First-principles data

Task: estimate the rev-vdW-DF2 result for Co(Me-amd)2 adsorbed on Si-terminated CoSi2(111) precovered with 2.0 Me-amd per nm² (1.49 nm² cell, Me-amd: N,N'-dimethylacetamidinate) (remark: the layer rearranges into a higher form than its reference, and a lower one may exist).
Answer: q_Bader(ads) -1.26 e, work function change upon adsorption, ΔΦ -0.51 eV and highest harmonic vibrational frequency of the adsorbate 3074 1/cm

Task: estimate the r2SCAN+rVV10 result for HBr adsorbed on α-cristobalite SiO2(101) with 4.9 OCH3 per nm² (coverage 0.61 per nm², intact) (remark: distant slab atoms move, so it may depend on the cell's size; at best metastable, as a reacted form is lower in r2SCAN+rVV10).
Answer: total Bader charge summed over the adsorbate atoms, net of nuclear charge -0.04 e and vacuum level shift upon adsorption 0.39 eV

Q: What does rev-vdW-DF2 give for CH2CHC on Ir(100)?
A: The q_Bader(ads) is -0.32 e, the work function shift on adsorption at 1 adsorbate per 1.19 nm² is -0.51 eV and the highest harmonic vibrational frequency of the adsorbate is 3108 1/cm.

Q: What does rev-vdW-DF2 give for NiCl on Si-terminated NiSi2(111) with 7.8 H atoms per nm² preadsorbed (1.15 nm² surface supercell) (remark: an adsorbed state may be short-lived)?
A: The q_Bader(ads) is -0.71 e, the work function change upon adsorption, ΔΦ is 0.78 eV and the highest harmonic vibrational frequency of the adsorbate is 355 1/cm.

Q: What does rev-vdW-DF2 give for CH2CHCH adsorbed on Al/Rh-terminated RhAl(110) precovered with 11.9 Al per nm² (1.01 nm² cell)?
A: The q_Bader(ads) is -1.68 e, the work function change upon adsorption, ΔΦ is -0.43 eV and the highest harmonic vibrational frequency of the adsorbate is 2995 1/cm.

Q: What does r2SCAN+rVV10 give for SiH2(NHtBu)2 adsorbed on bare wurtzite ZnO(10-10) (molecular adsorbate, areal density 0.54 nm⁻²) (remark: at best metastable, as a reacted form is lower in r2SCAN+rVV10)?
A: The total Bader charge summed over the adsorbate atoms, net of nuclear charge is 0.36 e and the vacuum level shift upon adsorption is -0.59 eV.

Task: estimate the rev-vdW-DF2 result for Si2Cl6 adsorbed on the C6H6-precovered, Si-terminated C54-TiSi2(111) surface (1.7 C6H6/nm²) (1.82 nm² surface supercell).
Answer: q_Bader(ads) -0.08 e, work function change upon adsorption, ΔΦ 0.01 eV and highest harmonic vibrational frequency of the adsorbate 580 1/cm

Task: estimate the rev-vdW-DF2 result for SiH2I adsorbed on Ru/Si-terminated CsCl-type RuSi(110) precovered with 3.1 PF3 per nm² (0.97 nm² surface supercell).
Answer: q_Bader(ads) 0.17 e, work function change upon adsorption, ΔΦ -0.18 eV and highest harmonic vibrational frequency of the adsorbate 2128 1/cm

Task: estimate the rev-vdW-DF2 result for AlCl4 adsorbed on Al/Cu-terminated θ-CuAl2 (101) slab (remark: some starts fell apart, so it may be short-lived).
Answer: q_Bader(ads) -0.92 e, work function shift on adsorption at 1 adsorbate per 1.41 nm² 0.55 eV and highest harmonic vibrational frequency of the adsorbate 558 1/cm

Q: What does r2SCAN+rVV10 give for AlEt3 adsorbed on GaN(0001), with NH2 on three in four of the top Ga atoms and NH3 on the rest (molecular adsorbate, areal density 0.95 nm⁻²) (remark: the slab has an unscreened polarization field)?
A: The total Bader charge summed over the adsorbate atoms, net of nuclear charge is 0.00 e and the vacuum level shift upon adsorption is 1.04 eV.

Task: estimate the rev-vdW-DF2 result for OH on acac-precovered Rh(211) (1.7 acac/nm²) (1.78 nm² cell, acac: acetylacetonate).
Answer: q_Bader(ads) -0.41 e, work function change upon adsorption, ΔΦ -0.02 eV and highest harmonic vibrational frequency of the adsorbate 3354 1/cm

Q: What does r2SCAN+rVV10 give for Sn(NMe2)4 adsorbed on bare bixbyite Y2O3(111) (molecular adsorbate, areal density 0.52 nm⁻²)?
A: The total Bader charge summed over the adsorbate atoms, net of nuclear charge is -0.18 e and the vacuum level shift upon adsorption is -0.11 eV.

Task: estimate the rev-vdW-DF2 result for H2 on the Ni-terminated (100) surface of δ-Ni2Si (axes b < a < c) bearing 13.4 Si atoms per nm² (1.05 nm² surface supercell).
Answer: q_Bader(ads) -0.01 e, work function change upon adsorption, ΔΦ -0.02 eV and highest harmonic vibrational frequency of the adsorbate 4250 1/cm

Task: estimate the r2SCAN+rVV10 result for Hf(NMe2)4 adsorbed on AlN(0001), with OH on three in four of the top Al atoms and H2O on the rest (molecular adsorbate, areal density 1.00 nm⁻²) (remark: the slab has an unscreened polarization field; the surface is metastable, as it has a lower form; at best metastable, as a reacted form is lower in r2SCAN+rVV10).
Answer: total Bader charge summed over the adsorbate atoms, net of nuclear charge 0.12 e and vacuum level shift upon adsorption -0.15 eV

Task: estimate the rev-vdW-DF2 result for CH3 adsorbed on Ru(0001) with a precoverage of 5.9 C2H5 nm⁻² (1.02 nm² surface supercell).
Answer: q_Bader(ads) -0.29 e, work function change upon adsorption, ΔΦ 0.14 eV and highest harmonic vibrational frequency of the adsorbate 3011 1/cm

Task: estimate the rev-vdW-DF2 result for MoCp(CO)2(NO) adsorbed on Mo(110) precovered with 9.1 CO per nm² (1.75 nm² surface supercell) (remark: an adsorbed state may be short-lived).
Answer: q_Bader(ads) -2.33 e, work function change upon adsorption, ΔΦ -0.60 eV and highest harmonic vibrational frequency of the adsorbate 3170 1/cm